{"compound": "Fe3GaSn2", "space_group": "P6/mmm", "system": "neutral Sn_Ga defect, 36-atom cell, chemical potentials of the pure elements", "method": "r²SCAN+rVV10", "remark": "doubtful: it includes the strain energy of another functional's geometry", "formation energy E_f [eV]": 0.36}
{"compound": "La2Au4Ga3Sb", "space_group": "P-4m2", "system": "neutral La vacancy, 30-atom cell, from the pure elements", "method": "HSE06", "remark": "doubtful: it includes the strain energy of another functional's geometry", "formation energy E_f [eV]": 4.30}
{"compound": "AlMgPt6", "space_group": "P4/mmm", "system": "neutral V_Al defect, 32-atom cell, chemical potentials of the pure elements", "method": "r²SCAN+SOC", "formation energy E_f [eV]": 3.55}
{"compound": "As2CuNiSr2", "space_group": "P-6m2", "system": "neutral V_Cu defect, 24-atom cell, chemical potentials of the pure elements", "method": "HSE06", "remark": "doubtful: it includes the strain energy of another functional's geometry", "formation energy E_f [eV]": 1.16}